Simulation summary

crystal, system, functional, remark, E_VBM − E_vac for the upper half of the slab [eV], "lowest empty level of the top half of the slab, measured from vacuum [eV]"
"a rearranged form of amorphous SiO2 with F, after adsorbing 5.5 HF per nm²", 1.45 nm² cell, HSE06//r²SCAN+rVV10, "a rebuilt layer, which a real surface needn't reach; one patch of a glass that a learned potential made", -9.52, -2.12
"restructured fluorinated (-111)-oriented monoclinic HfO2 surface with F, after exchanging 0.8 × 10¹⁴ O atoms/cm² for 2 F apiece", simulation cell with a 1.31 nm² cross-section parallel to the surface, r²SCAN+rVV10, "a rebuilt layer, which a real surface needn't reach", -10.32, -4.38
"initially bare β-Si3N4(10-10), after adsorbing 9.1 Cl per nm²", 1.32 nm² cell, r²SCAN+rVV10, "a rebuilt layer, which a real surface needn't reach", -5.60, -2.67
restructured a-Al2O3 with OH groups after adsorption of 1.8 HF molecules per nm², simulation cell with a 1.11 nm² cross-section parallel to the surface, r²SCAN+rVV10, "a rebuilt layer, which a real surface needn't reach; one patch of a glass that a learned potential made", -5.87, -1.65